Simulation summary

[r²SCAN] CuAu-I ordered InGaAs2 (P-4m2), Si on In's site next to a vacancy of In, an ordered alloy: transition level ε(0/-) measured from the VBM = 0.01 eV, transition level ε(-/2-) measured from the VBM = 0.33 eV
[r²SCAN] tetragonal Ca₅Ga₃ (I4/mcm), (001)-oriented surface, outermost layer 2 Ca, subsurface CaGa₂: vacuum work function = 2.8 eV
[r²SCAN] orthorhombic Sc₅AsSe₄ (Immm), (105)-oriented surface, outermost layer Sc₅AsSe₄, subsurface Sc₅AsSe₄: γ_surf = 0.5 J/m^2
[r²SCAN] rhombohedral Ba₄BiO₆ (R3̄c), (011̄2)-oriented surface, outermost layer half a plane of Bi, subsurface O: shift of the outer Bi atoms toward the vacuum, relative to the slab midplane = 0.15 angstrom